First-principles data

1. α-cristobalite SiO2(101) with 4.9 single silanols per nm², band of the symmetric N-C stretch of CH3 bonded to N (3 modes per cell) at the reacting site after the step Hf-O-H* + Hf(NMe2)4 → Hf-O-Hf(NMe2)3* + HNMe2 (earlier: HfCl4 binds at O-H and loses Cl as HCl, then H2O replaces the grafted group's Cl with OH, releasing HCl (three times)), 1.6 nm² cell: rev-vdW-DF2 (remark: the product may have lower forms) d_avg of the bonds involved in the stretching mode 1.460 Å
2. OH-terminated amorphous InGaZnO4 (6.9 OH nm⁻²), band of the C-C stretch of CH3 bonded to C (the lower in wavenumber of 2 such; 2 modes per cell) at the reacting site before the step O-SiH2(NEt2)* + H2O → O-SiH2(OH)* + HNEt2 (earlier: SiH2(NEt2)2 binds at O-H and loses NEt2 as HNEt2), simulation cell of 1.2 nm²: rev-vdW-DF2 (remark: one small patch, and a learned potential made the glass) d_avg of the bonds involved in the stretching mode 1.526 Å
3. NH2/NH-terminated β-Si3N4(0001) (6.0 NH2 nm⁻², 6.0 NH nm⁻²), band of the C-C stretch of CH bonded to two C and Ru (mixed with the bend of CH bonded to two C and Ru; the higher in wavenumber of 2 such; 2 modes per cell) at the reacting site after the step N-H* + RuCp2 → N-Ru(C5H5)* + CpH, simulation cell of 1.5 nm²: rev-vdW-DF2 (remark: the product may have lower forms) d_avg of the bonds involved in the stretching mode 1.441 Å
4. Si(110) slab with H atoms on the remaining surface sites, band of the Si-H stretch of SiH bonded to three Si (the higher in wavenumber of 2 such; one mode per cell) at the reacting site after the step H2O(g) → OH* + H* (at two bonded surface atoms (bare Si and bare Si)), simulation cell of 1.3 nm²: rev-vdW-DF2 (remark: the product may have lower forms) d_avg of the bonds involved in the stretching mode 1.508 Å
5. clean Ru(0001), band of the symmetric N-C stretch of CH3 bonded to N (one mode per cell) at the reacting site before the step SiMe3* → SiMe2* + Me* (earlier: SiMe3(NMe2) dissociates at its bond to NMe2), simulation cell of 1.0 nm²: GGA-PBEsol d_avg of the bonds involved in the stretching mode 1.456 Å
6. hydroxylated monoclinic HfO2(-111), with 2.3 terminal OH and 2.3 bridging OH per nm², band of the antisymmetric Hf-O stretch of O bonded to three Hf and Ti (mixed with the Hf-O stretch of O bonded to Hf and Ti; Ti-O stretch of O bonded to three Hf and Ti; one mode per cell) at the reacting site after the step O-H* + TiCl4 → O-TiCl3* + HCl, 1.3 nm² cell: r2SCAN+rVV10 (remark: the product may have lower forms) d_avg of the bonds involved in the stretching mode 2.264 Å, Cartesian harmonic force constant k coupling the two atoms along their bond 0.2 eV/Å²
7. bare Mo(110), band of the antisymmetric C-H stretch of CH2 bonded to C and Ru (2 modes per cell) at the reacting site after the step Ru(dmbd)(CO)3 → Ru(dmbd)(CO)2* + CO* (dmbd = 2,3-dimethylbutadiene), 1.1 nm² cell: rev-vdW-DF2 (remark: the product may have lower forms) d_avg of the bonds involved in the stretching mode 1.094 Å